First-principles data

AgCoZr2 (space group No. 123)
functional: DFT (r2SCAN)
plasma frequency: 3.92 eV
rms Fermi velocity: 3.85 ×10⁵ m/s
resistivity times mean free path: 13.3 ×10⁻¹⁶ Ω m²
lowest plasma frequency: 2.25 eV
highest plasma frequency: 4.52 eV
resistivity times mean free path along best axis: 9.95 ×10⁻¹⁶ Ω m²